r²SCAN run on SnGe3 (Fmm2) finished: lattice constant a = 4.168 Å, lattice constant b = 9.999 Å, lattice constant c = 10.46 Å
PBEsol run on K₄NaCl₅(010) surface (Immm), 12.3 Å film finished: ionization potential = 6.23 eV